Calculated properties

1. Heusler ScPd2In (Fm-3m): DFT-PBEsol density of states within about 0.2 eV of the Fermi energy 0.491 states/eV per atom, avg. Fermi velocity v_F 6.450 10⁵ m/s, modulus of rigidity (Hill average) 42.22 GPa, Young's modulus (Voigt–Reuss–Hill average) 114.8 GPa, single-crystal elastic constant C11 163.1 GPa, single-crystal elastic constant C12 123.3 GPa
2. tetragonal NiCuIn (I4mm): revPBE density of states within about 0.2 eV of the Fermi energy 0.479 states/eV per atom, avg. Fermi velocity v_F 6.955 10⁵ m/s